DFT results

When wurtzite AlN co-doped with Zn (8.33% of cation sites) and Si (8.33% of cation sites) ((0001) film, +1% epitaxial strain, one Al$_{40}$Zn$_{4}$Si$_{4}$N$_{48}$ SQS supercell) is calculated with r²SCAN+rVV10, the mean Bader net atomic charge on aluminum is 2.50 e, the mean Bader net atomic charge on zinc is 1.10 e, the mean Bader net atomic charge on silicon is 3.13 e and the mean Bader net atomic charge on nitrogen is -2.44 e. We ran r²SCAN+rVV10 on wurtzite Al0.67Sc0.33N with Gd on 16.7% of the cation sites (stress-free, one quasi-random Al24Sc16Gd8N48 cell) and found that its mean Bader net atomic charge on aluminum is 2.48 e, its mean Bader net atomic charge on scandium is 1.88 e, its mean Bader net atomic charge on gadolinium is 1.86 e and its mean Bader net atomic charge on nitrogen is -2.18 e. We ran r²SCAN+rVV10 on aluminum-doped tetragonal Hf$_{0.5}$Zr$_{0.5}$O$_{2}$ (space group P42/nmc) with Al on 6.25% of its cation sites and compensating vacancies on 1.56% of its O sites (polar-phase (001) in-plane lattice, ε$_{∥}$ = -3%, this phase in its lowest-energy epitaxial orientation, single quasirandom Hf$_{15}$Zr$_{15}$Al$_{2}$O$_{63}$ supercell) (remark: the tetragonal cell is distorted, and is tetragonal only on average) and found that its mean Bader net atomic charge on aluminum is 2.59 e, its mean Bader net atomic charge on hafnium is 2.72 e, its mean Bader net atomic charge on zirconium is 2.69 e and its mean Bader net atomic charge on oxygen is -1.37 e. We ran r²SCAN+rVV10 on wurtzite AlN with Mg on 8.33% of the cation sites and Hf on 8.33% of the cation sites (stress-free, one quasi-random Al40Mg4Hf4N48 cell) and found that its mean Bader net atomic charge on aluminum is 2.50 e, its mean Bader net atomic charge on magnesium is 1.69 e, its mean Bader net atomic charge on hafnium is 2.33 e and its mean Bader net atomic charge on nitrogen is -2.42 e. When zinc blende AlN with Si on 12.5% of the cation sites and compensating vacancies on 4.17% of the cation sites (stress-free, one quasi-random Al40Si6N48 cell) is calculated with r²SCAN+rVV10, the mean Bader net atomic charge on aluminum is 2.49 e, the mean Bader net atomic charge on silicon is 3.15 e and the mean Bader net atomic charge on nitrogen is -2.47 e. We ran r²SCAN+rVV10 on wurtzite Al0.75Sc0.25N with B on 8.33% of the cation sites (stress-free, one quasi-random Al32Sc12B4N48 cell) and found that its mean Bader net atomic charge on aluminum is 2.49 e, its mean Bader net atomic charge on boron is 2.25 e, its mean Bader net atomic charge on scandium is 1.88 e and its mean Bader net atomic charge on nitrogen is -2.32 e. We ran r²SCAN+rVV10 on layered hexagonal AlN doped with 4.17 cat% B, held flat (on a wurtzite-phase (0001) template at +1% epitaxial strain, single quasirandom Al$_{46}$B$_{2}$N$_{48}$ supercell) and found that its mean Bader net atomic charge on aluminum is 2.53 e, its mean Bader net atomic charge on boron is 2.30 e and its mean Bader net atomic charge on nitrogen is -2.52 e. We ran r²SCAN+rVV10 on Zn-doped AlN in the planar-constrained layered hexagonal phase (18.8% cation substitution, compensating vacancies at 6.25% of N sites) (zero external stress, random alloy modelled by one Al$_{39}$Zn$_{9}$N$_{45}$ SQS) and found that its mean Bader net atomic charge on aluminum is 2.52 e, its mean Bader net atomic charge on zinc is 1.08 e and its mean Bader net atomic charge on nitrogen is -2.40 e.